First-principles data

Task: estimate the r²SCAN+rVV10 result for the reaction MoCl5 → MoCl4* + Cl* at a full inhibitor layer of acetic acid (bound by AcOH + OH* → C2H3O2* + H2O; 3.9 per nm²) on non-crystalline Ta2O5 with 4.7 surface OH groups per square nanometer (1.27 nm² surface unit cell) (remark: one patch of a glass that a learned potential made; the reference layer relaxed to a lower form; the slab has a lower form).
Answer: QTAIM charge of the reacting Ta atom at the transition state 2.97 e, QTAIM charge of the reacting O atom at the transition state -1.23 e, QTAIM charge of the reacting Mo atom at the transition state 2.29 e and QTAIM charge of the reacting Cl atom at the transition state -0.60 e

Task: estimate the r²SCAN+rVV10 result for the reaction TaCl5 → TaCl4* + Cl* at a full inhibitor layer of aniline (bound by aniline → C6H6N* + ½ H2; 2.0 per nm²), less one molecule per cell, on clean W(110) (1.48 nm² surface unit cell) (remark: the inhibitors move aside, over an unknown barrier).
Answer: QTAIM charge of the reacting Ta atom at the transition state 1.61 e and QTAIM charge of the reacting Cl atom at the transition state -0.66 e

Task: estimate the r²SCAN+rVV10 result for the reaction MoOCl4 → MoCl4* + O* on clean Ta(110) (1.23 nm² surface unit cell).
Answer: QTAIM charge of the reacting Ta atom at the transition state 0.36 e, QTAIM charge of the reacting Mo atom at the transition state 0.67 e and QTAIM charge of the reacting O atom at the transition state -1.22 e